Within GGA-PBEsol, the band of the umbrella of CH3 bonded to Si (3 modes per cell) at the reacting site before the step O-SiMe3* + SiH2Cl2 → O-SiH2Cl* + SiMe3Cl (earlier: SiMe3(NMe2) binds at O-H and loses NMe2 as HNMe2) on α-cristobalite SiO$_2$(101) surface with 4.9 single silanol groups per nm² (lateral cell size 1.6 nm²) (remark: such values missed their lab check in r2SCAN+rVV10) is found to have an intensity-weighted band center in the harmonic approximation of 1216 cm^-1.